| formula | symmetry | method | average volume per atom [Å3/atom] |
|---|---|---|---|
| trigonal Sn₂SiGe₃ | P3m1 | optPBE-vdW | 27.5 |